Formula & Space group & Functional & rms Fermi velocity [×10⁶ m/s] & ω_log [meV] & Allen–Dynes root-mean-square phonon frequency ω2 [meV] & Eliashberg function moment 2∫ω α²F(ω) dω [meV²] & Phonon energy ħω where cumulative λ(ω) reaches λ/2 [meV] & Highest phonon energy ħω_max [meV] \\
\hline
LaOsGe3 & I4mm & PBEsol+SOC & 0.49 & 14 & 17 & 110 & 14 & 35 \\